| crystal | symmetry | method | remark | energy of mixing ΔE_mix (reference states: Tl₂AgTiF₆ and Cs₂AgTiF₆, both in space group Fm-3m) [meV/atom] |
|---|---|---|---|---|
| CsTlAgTiF₆ | F-43m, #216 | SevenNet-l3i5 (machine-learned potential) | doubtful: the cell and its end members may not have kept one structure | -6.890 |